Simulation summary

[PET-OMat-S (machine-learned potential)] K₅Cl₃Br₂ in C2/m: incompressibility = 15 GPa
[GFN1-xTB (tight binding)] SnSi₅N₈ in Pm: incompressibility = 147 GPa
[GGA-PBE] SnGeSi₁₀ in Cm: incompressibility = 80 GPa
[PW91] WRuO₄ in Cmmm: incompressibility = 256 GPa
[SevenNet-l3i5 (machine-learned potential)] Ba4F4ICl3 in I4mm: incompressibility = 30 GPa
[GGA-PBEsol] Hf4CN in Cmmm: incompressibility = 201 GPa
[PET-OMat-S (machine-learned potential)] B₈As₄BiSb₃ in I-4m2: incompressibility = 105 GPa
[MACE-MPA-0 (machine-learned potential)] Nb₅C₂N₃ in P-6m2: incompressibility = 352 GPa
[GGA-PBEsol] LaMnAs in P4/nmm: incompressibility = 55 GPa
[MACE-MPA-0 (machine-learned potential)] TiCrC₂ in R-3m: incompressibility = 276 GPa
[PET-OMat-S (machine-learned potential)] Pd₂GeSi in Pmc2₁: incompressibility = 133 GPa
[WC] Zn₂STe in P3m1: incompressibility = 63 GPa
[SevenNet-0 (machine-learned potential)] Sn₃PbS₄ in Pm-3m: incompressibility = 53 GPa
[MACE-MPA-0 (machine-learned potential)] Fe3Ni2 in R-3m: incompressibility = 175 GPa [experiment: Fe0.60Ni0.40 (alloy, Fm-3m): bulk modulus = 129 GPa (paramagnetic-state modulus)]
[EAM (force field)] W₄Ag in I4/mmm: incompressibility = 258 GPa
[GGA-PBEsol] In₅P₃As₂ in R3m: incompressibility = 61 GPa